Computed values

r2SCAN+rVV10 run on monoclinic Hf0.25Zr0.75O2, space group P21/c, doped with barium (3.12% of cation sites) and containing 1.56% compensating oxygen vacancies, stress-free, Zr24Hf7BaO63 SQS supercell, one configuration finished: monoclinic angle = 98.9 degrees, volume per cation site = 35.06 Å³
r2SCAN+rVV10 run on P21/c-phase HfO2 with 3.12% of the cation sites taken by Al and 1.56% of the anion sites taken by H, stress-free, Hf31AlO63H SQS supercell, one configuration finished: monoclinic angle = 99.4 degrees, volume per cation site = 34.18 Å³